Calculated properties

| Crystal | System | Method | Remark | Result |
|---|---|---|---|---|
| clean W(110) | reaction [C8H17O3P]H* + HfCl4 → [C8H17O3P]HfCl3* + HCl at a full inhibitor layer of octylphosphonic acid (bound by OctPO3H2 → PC8H18O3* + ½ H2; 5.4 per nm²), less one molecule per cell,, 1.48 nm² periodic slab model | rev-vdW-DF2//r²SCAN+rVV10 | not checked against measurements; the reference layer relaxed to a lower form; the top may be a constrained point on the way into the layer | apparent activation energy relative to the separated reactants 2.92 eV |
| (2×2)-O/Ru(0001) with 1/4 ML of O at hcp sites | reaction [C4H9S]* + Ru(EtCp)2 → EtCp* + [C4H9S]Ru(EtCp) (Ru(EtCp)2 = bis(ethylcyclopentadienyl)ruthenium) at a full inhibitor layer of butanethiol (bound by BuSH → C4H9S* + ½ H2; 5.7 per nm²), less one molecule per cell,, supercell area 1.76 nm², p_gas = 10 Pa | transition-state theory on r²SCAN+rVV10 | not checked against measurements; an inhibitor lifts off the surface, over an unknown barrier; from a constrained structure, not a true saddle; the reference layer relaxed to a lower form; with estimated vibrations | log10 of the attempt frequency for reaction from the adsorbed state in s⁻¹ at 250 °C 14.1; decadic logarithm of the rate coefficient in s⁻¹ for reaction out of the adsorbed state at 250 °C -33.8 |
| bare TiN(100) | reaction [C6H6N]* + InMe3 → Me* + [C6H6N]InMe2* (InMe3 = trimethylindium) at a full inhibitor layer of aniline (bound by aniline → C6H6N* + ½ H2; 4.5 per nm²), less one molecule per cell,, 1.78 nm² cell, gas at 10 Pa | transition-state theory on optB88-vdW//r²SCAN+rVV10 | not checked against measurements; with estimated vibrations | Arrhenius activation energy of the surface reaction starting from the adsorbed state at 250 °C 1.24 eV; decadic logarithm of the rate coefficient in s⁻¹ for reaction out of the adsorbed state at 250 °C 1.2; lg(k_rev/s⁻¹), T = 250 °C 6.4; log10(r_fwd / s⁻¹) per site at 250 °C, reverse reaction neglected -2.9 |
| amorphous HfO2 with 6.7 OH per nm² | inhibitor layer of p-toluidine (bound by toluidine + OH* → C7H8N* + H2O), 1.19 nm² cell | optB88-vdW//r²SCAN+rVV10 | r2SCAN+rVV10 missed its lab check on layers' densities and losses; one patch of a glass that a learned potential made | ΔE_rxn per added molecule, 0 → 0.8 nm⁻² 0.21 eV |
| amorphous SiO2 with 4.1 OH per nm² | bis(N,N'-diisopropylacetamidinato)cobalt adsorbed on a full inhibitor layer of (dimethylamino)trimethylsilane (bound by SiMe3(NMe2) + H* → SiC3H9* + C2H7N; 2.8 per nm²), 1.45 nm² cell | r²SCAN+rVV10 | one patch of a glass that a learned potential made; the slab has a lower form | minimum Co(molecule)–H(inhibitor) distance 2.91 Å; Δz of the precursor's Co from the undisturbed layer's top heavy atom, positive above it 2.7 Å; Bader charge of the adsorbate 0.01 e |
| clean Cu(111) | reaction [C6H6N]* + RuCpEt(CO)2 → Et* + [C6H6N]Ru(C5H5)(CO)2 (RuCpEt(CO)2 = dicarbonyl(cyclopentadienyl)(ethyl)ruthenium) at a full inhibitor layer of aniline (bound by aniline → C6H6N* + ½ H2; 5.4 per nm²), supercell area 1.48 nm², p_gas = 10 Pa | transition-state theory on optB88-vdW//r²SCAN+rVV10 | not checked against measurements; a surface atom is drawn up, over an unknown barrier; an inhibitor lifts off the surface, over an unknown barrier; from a constrained structure, not a true saddle; with estimated vibrations | decadic logarithm of the rate coefficient in s⁻¹ for reaction out of the adsorbed state at 250 °C -17.0 |
| NH2/NH-terminated amorphous Si3N4 (4.3 NH2/nm², 4.3 NH/nm²) | bis(cyclopentadienyl)dihydridomolybdenum adsorbed on a full inhibitor layer of acetic acid (bound by AcOH + NH2* → C2H3O2* + NH3; 4.3 per nm²), less one molecule per cell,, supercell area 1.16 nm², p_gas = 10 Pa | transition-state theory on r²SCAN+rVV10 | not checked against measurements; one patch of a glass that a learned potential made; the slab has a lower form; with estimated vibrations | common logarithm of the fraction of sites occupied by the intact molecule at equilibrium at 250 °C, disregarding reactions -5.6 |